Simulation summary

## cubic Y$_2$O$_3$ [No. 206], $\mathrm{N_{O}}$ defect, charge +3, spin 1, about C1 symmetry, nucleus: Y with 5 O at 2.12 to 2.28 Å and 1 N at 2.68 Å, 2.68 Å from the atom with the most spin
HSE06 results
remark: this charge is never the stable one
Voronoi atomic spin population ρ: 0.011 electrons
integrated p spin density inside the atomic PAW sphere: 0.008 electrons
N$_d$↑ − N$_d$↓ in the atom's PAW sphere: 0.003 electrons
N$_f$↑ − N$_f$↓ in the atom's PAW sphere: 0.002 electrons

## diamond cubic Si, ($\mathrm{H_{i}}$ + $\mathrm{Au_{Si}}$) complex, charge -1, spin 1/2, about C1 symmetry, nucleus: Si with 4 Si at 2.36 to 2.37 Å, 7.72 Å from the atom with the most spin
HSE06 results
Voronoi atomic spin population ρ: 0.032 electrons
net s-electron spin within the atom's projector augmented-wave sphere: 0.003 electrons
integrated p spin density inside the atomic PAW sphere: 0.012 electrons
N$_d$↑ − N$_d$↓ in the atom's PAW sphere: 0.001 electrons

## beta-Si$_3$N$_4$ [No. 176], ($\mathrm{H_{i}}$ + $\mathrm{v_{N}}$) complex, charge -3, spin 1/2, on the N site with 3 Si at a mean 1.74 Å, about Cs symmetry, nucleus: Si with 4 N at 1.71 to 1.75 Å, 5.01 Å from the atom with the most spin, mean of 2 alike
HSE06 results
Voronoi atomic spin population ρ: 0.015 electrons
net s-electron spin within the atom's projector augmented-wave sphere: 0.006 electrons
integrated p spin density inside the atomic PAW sphere: 0.007 electrons
N$_d$↑ − N$_d$↓ in the atom's PAW sphere: 0.001 electrons

## 4H-SiC [No. 186], ($\mathrm{v_{C}}$ + $\mathrm{Mg_{Si}}$) complex, 4H polytype, charge +1, spin 1/2, on the hexagonal site of Si and the quasi-cubic site of C, about C1 symmetry, nucleus: C with 3 Si at 1.82 to 1.84 Å and 1 Mg at 2.09 Å, 3.39 Å from the atom with the most spin
r2SCAN on HSE06 geometries results
Voronoi atomic spin population ρ: 0.069 electrons

## α-quartz SiO$_2$, ($\mathrm{F_{i}}$ + $\mathrm{F_{i}}$) complex, charge -1, spin 1/2, about C1 symmetry, nucleus: Si with 2 F at 1.66 to 1.70 Å and 4 O at 1.68 to 1.85 Å, 1.85 Å from the atom with the most spin
HSE06 results
remark: this charge is never the stable one; HSE06, which gave the structure, may spread the hole too far
Voronoi atomic spin population ρ: -0.011 electrons
net s-electron spin within the atom's projector augmented-wave sphere: -0.002 electrons
integrated p spin density inside the atomic PAW sphere: -0.006 electrons
N$_d$↑ − N$_d$↓ in the atom's PAW sphere: -0.004 electrons

## monoclinic HfO$_2$ [No. 14], $\mathrm{Fe_{i}}$ defect, charge +2, spin 2, about Ci symmetry, nucleus: Hf with 7 O at 2.04 to 2.22 Å, 2.99 Å from the atom with the most spin, mean of 2 alike
PBEsol on HSE06 geometries results
Voronoi atomic spin population ρ: 0.002 electrons

## monoclinic HfZrO$_4$ [No. 7], ($\mathrm{v_{O}}$ + $\mathrm{Al_{Hf}}$) complex, polar orthorhombic phase, Hf and Zr in alternate (001) planes, charge +2, spin 1/2, on the O site with 2 Hf and 2 Zr at a mean 2.19 Å, about C1 symmetry, nucleus: Hf with 7 O at 2.04 to 2.50 Å, 2.5 Å from the atom with the most spin
DD-PBE0 on HSE06 geometries results
Voronoi atomic spin population ρ: -0.005 electrons

## Si2N2O [Cmc21], interstitial H, charge 0, spin 1/2, about Cs symmetry, nucleus: Si with 1 O at 1.62 Å and 3 N at 1.72 to 1.73 Å, 3.32 Å from the atom with the most spin, mean of 2 alike
DD-PBE0 on HSE06 geometries results
remark: this charge is never the stable one
Voronoi atomic spin population ρ: 0.000 electrons